Simulation summary

DFT (PBEsol) predicts that V₃S₅ (No. 2) has an average DOS within approximately ±0.4 eV of the Fermi level of 0.585 states/eV per atom, a near-EF spin polarization of 9.03 % and a maximum local spin moment of 1.393 Bohr magnetons.
DFT (PBEsol) predicts that a substitutional Cl impurity at the O site in Zr₃HfO (No. 166) (substituted fraction x = 1/7) has an average DOS within approximately ±0.4 eV of the Fermi level of 0.819 states/eV per atom.
r2SCAN+rVV10 gives BiAgYb (No. 186) (remark: doubtful: the average over energy may be far from the value at the Fermi level itself, and can even change the other way) an average DOS within approximately ±0.4 eV of the Fermi level of 2.780 states/eV per atom.
optB88-vdW predicts that Cu₄ScLa (No. 65) has an average DOS within approximately ±0.4 eV of the Fermi level of 0.708 states/eV per atom.
DFT (PBEsol) predicts that a substitutional Cr impurity at the Nb site in hexagonal niobium disilicide (Cr doping level: 16.7%) has an average DOS within approximately ±0.4 eV of the Fermi level of 0.366 states/eV per atom.
DFT (r2SCAN) predicts that a neutral Si interstitial in Ca2Al3Si4 (P21) (36-atom cell) has an average DOS within approximately ±0.4 eV of the Fermi level of 0.357 states/eV per atom.
MVS predicts that NbZr₄C₂N₃ (No. 160) has an average DOS within approximately ±0.4 eV of the Fermi level of 0.259 states/eV per atom.
r2SCAN+SOC predicts that a substitutional Zr impurity at the Ca site in YCaS₂ (No. 194) (substituted fraction x = 1/8) (remark: doubtful: the average over energy may be far from the value at the Fermi level itself, and can even change the other way) has an average DOS within approximately ±0.4 eV of the Fermi level of 0.351 states/eV per atom.
DFT (r2SCAN) predicts that a substitutional Ta impurity at the Zr site in Al₃Zr₂Hf₂ (No. 191) (substituted fraction x = 1/12) has an average DOS within approximately ±0.4 eV of the Fermi level of 0.516 states/eV per atom.
hybrid DFT (HSE06) gives a substitutional Ta impurity at the Y site (14-fold site) in Ir₃Y₅ (No. 193) (substituted fraction x = 1/20) an average DOS within approximately ±0.4 eV of the Fermi level of 0.595 states/eV per atom.
hybrid DFT (HSE06) gives a neutral Co antisite on the Ni site in NiCo₂ScC (No. 123) (30-atom supercell) an average DOS within approximately ±0.4 eV of the Fermi level of 0.311 states/eV per atom.
hybrid DFT (HSE06) predicts that ordered LaFeSi₁.₂₅Ge₀.₇₅ (No. 8) has an average DOS within approximately ±0.4 eV of the Fermi level of 0.360 states/eV per atom.
OFR2 gives SnAlV₆ (No. 200) an average DOS within approximately ±0.4 eV of the Fermi level of 1.253 states/eV per atom, a near-EF spin polarization of -15.84 % and a maximum local spin moment of 0.324 Bohr magnetons.
DFT (r2SCAN) gives a substitutional Au impurity at the Ni site in Cu₂NiMg₄ (No. 166) (substituted fraction x = 1/4) an average DOS within approximately ±0.4 eV of the Fermi level of 0.344 states/eV per atom.
DFT (r2SCAN) predicts that a neutral missing Yb atom in Cu₂YbLiP₂ (No. 164) (24-atom supercell) (remark: doubtful) has an average DOS within approximately ±0.4 eV of the Fermi level of 1.303 states/eV per atom.
DFT (PBEsol) gives a neutral missing W atom in Ti₂WNbC₄ (No. 166) (32-atom supercell) an average DOS within approximately ±0.4 eV of the Fermi level of 0.290 states/eV per atom.
hybrid DFT (HSE06) predicts that Hg substituting for In in MgSc2In (P4/mmm) (1 in 8) has an average DOS within approximately ±0.4 eV of the Fermi level of 0.538 states/eV per atom.
DFT (PBEsol) predicts that GaAuSc (No. 187) has an average DOS within approximately ±0.4 eV of the Fermi level of 0.521 states/eV per atom.
DFT (PBEsol) predicts that Ni substituting for Pt in Y2PtSi3 (P6/mmm) (1 in 4) has an average DOS within approximately ±0.4 eV of the Fermi level of 0.355 states/eV per atom.
DFT (r2SCAN) gives InCu₂IrSc₄ (No. 166) an average DOS within approximately ±0.4 eV of the Fermi level of 0.588 states/eV per atom.
DFT (PBEsol) predicts that ordered AgSbSe₀.₅S₂.₅ (No. 8) has an average DOS within approximately ±0.4 eV of the Fermi level of 0.397 states/eV per atom and a ΔE_mix vs. C2/m AgSbSe₃ and C2/m AgSbS₃ of 6.302 meV per atom.
optPBE-vdW predicts that a neutral missing Ba atom in Ga₄InAu₃Ba₂ (No. 115) (30-atom supercell) has an average DOS within approximately ±0.4 eV of the Fermi level of 0.523 states/eV per atom.
hybrid DFT (HSE06) gives a neutral missing Sn atom in SnNi₂Ti₂ (No. 136) (40-atom supercell) an average DOS within approximately ±0.4 eV of the Fermi level of 0.422 states/eV per atom.
r2SCAN+D3(BJ) predicts that a neutral Ga antisite on the Pt site in GaPtMg₂O₆ (No. 146) (40-atom supercell) (remark: doubtful: the average over energy may be far from the value at the Fermi level itself, and can even change the other way) has an average DOS within approximately ±0.4 eV of the Fermi level of 0.447 states/eV per atom.